With BEEF-vdW on rev-vdW-DF2 geometries, we obtain for an ordered monolayer of the amine C4H11N (R-NH2 → RNH2*, R = butyl) on HfO2(-111) (monoclinic, clean surface) (Γ = 2.29 molecules nm⁻², 1/cell) (remark: not checked against measurements) a SAM formation energy per molecule vs the unfunctionalized surface and gas-phase precursor (negative if exothermic) of -1.28 eV.